First-principles data

r2SCAN run on Ge, lithium-silicon pair (Li_i–Si_Ge), at the measured lattice, charge +1, atom: Ge with 3 Ge at 2.44 to 2.50 Å, 1 Si at 2.45 Å and 1 Li at 2.53 Å, 2.4 Å from the defect finished: Bader charge of Ge (ground state) = -0.21 e, change in the Bader charge of Ge (from the perfect crystal) = -0.21 e